Simulation summary

## Cd3Zn3SeTe5 in P3m1, 2 GPa
HSE06 results
relative volume change: -4.114 %